WSi2C3 (Imm2) by PET-OMat-S (machine-learned potential) -> volume 11.4 Å³/atom
Sr3TaNbO8 (R3m) by MS2 -> volume 15.7 Å³/atom
ordered Hg0.25Zn0.75S0.25Se0.75 (Cm), (010) face, slab thickness = 6.0 Å by EV93 -> ionization energy 5.33 eV
BaCa2PSb (P4mm) by HSE06 -> elastic constant C44 8.10 GPa, Poisson's ratio (Hill average) 0.313, longitudinal speed of sound in a polycrystal 3.688 km/s, transverse speed of sound in a polycrystal 1.925 km/s, elastic Debye temperature 190.2 K
HfCoSi2 (Cmcm), (001) face, slab thickness = 7.8 Å by PBEsol -> work function 4.41 eV
RbLiCrO4 (P63), O-site S (5-fold site), 1/24 substitution by r²SCAN -> lattice constant a 5.405 Å, lattice constant c 9.423 Å, mean distance from the doped site to its nearest neighbour 2.082 Å, change in volume per atom 4.098 %
MgRuO4 (Pnc2), neutral missing Mg atom, supercell size: 24 atoms, reference: pure elements by PET-OMat-S (machine-learned potential) -> formation energy 6.09 eV
KBa2SbO (C2/m) by HSE06 -> volume 30.7 Å³/atom
cubic Ca2Sn (Fm-3m) by BEEF-vdW -> theoretical band gap 0.74 eV; vs experiment: Ca2Sn (Pnma): band gap 0.9 eV (298 K, from conductivity slope or optical absorption edge, not stated which)
Rh2CoAl, (11-20) thin film, t ≈ 8 Å, outermost Al atoms replaced with Ni by HSE12 (remark: doubtful) -> work function 4.47 eV
Sc4InAlN6 (P2/m), neutral missing N atom (site 2 of 4), 24 atoms per supercell by PBEsol -> theoretical widest gap near the Fermi level 0.401 eV, theoretical gap between filled and empty levels 0.000 eV
Sc2S2Se (Immm) by rev-vdW-DF2 -> mean electron effective mass 0.46 m_e
Ba2SeH2 (P-3m1) by PET-OMat-S (machine-learned potential) -> shear modulus (Hill average) 17.76 GPa, Young's modulus (Hill average) 44.71 GPa, elastic constant C11 52.06 GPa, elastic constant C12 17.91 GPa, elastic constant C13 20.85 GPa, elastic constant C33 55.25 GPa
GaAs (P42/mnm), (100) surface, 10.4 Å film by r²SCAN -> electron affinity 3.99 eV; vs experiment: GaAs (F-43m): electron affinity 4 eV (single crystal, (100) face, photoemission yield spectroscopy)
Hg4Zn2Se3Te3 (P3m1), Ga substituting for Zn (next to 4 Se), 1 in 6 by r²SCAN -> lattice constant a 4.418 Å, lattice constant c 21.60 Å, mean distance from the doped site to its 4 nearest neighbours 2.629 Å, change in volume per atom 0.866 %
full-Heusler Co2FeAl, Co-site Cu, 1/16 substitution by r²SCAN -> density of states within about 0.4 eV of the Fermi level 0.276 states/eV per atom, spin polarisation near the Fermi level 23.72 %, net spin moment of the cell 42 μB, largest spin moment on one atom 3.008 μB